{"formula": "the transition state for diffusion of C into the stepped Rh(211) surface", "case": "1.4 C atoms/nm², between its most stable site up to 2.15 Å deep and that 2.15 to 4.3 Å deep", "xc": "rev-vdW-DF2", "vibrational frequency of C in the fixed host (lower of two modes across the path) [cm⁻¹]": 749, "vibrational frequency of C in the fixed host (higher of two modes across the path) [cm⁻¹]": 819}